Simulation summary

InGaZnO4 in a low-density amorphous state at 5.53 g/cm³, Zn atom (bonded to 4 O; 3.04 Å from the defect) at interstitial H (charge -1; as a hydroxyl; nearest metals Ga at 2.4 Å, In at 2.6 Å, In at 2.8 Å, Ga at 2.8 Å and In at 2.8 Å) by r2SCAN meta-GGA (remark: not checked against measurements; a learned potential made the glass; the structure isn't a minimum in HSE06; metals trap two of the electrons, and in HSE06 such forms are almost never as stable as charge +1; includes a lasting rearrangement of the glass; without the cell's charged background, about 0.2 eV higher per unit of positive charge; with the core hole its sign may differ) => initial-state Zn 1s binding-energy shift (relative to its element's mean in the defect-free film) -0.11 eV, initial-state Zn 1s binding-energy shift (relative to the same atom without the defect) -0.10 eV